First-principles data

[rev-vdW-DF2] surface reaction cyclo[CH(O)CH₂CH₂CHCHCH](ads) → chd(ads) + O(ads) on Ru(0001), chd: 1,3-cyclohexadiene: stretched O-C bond length in the TS geometry (bond breaking) = 1.99 Å, abs(ν_imag) at the TS, rigid slab = 408 cm⁻¹, q_Bader(ads) at the TS = -0.84 e, ZPE correction to the forward barrier = -0.08 eV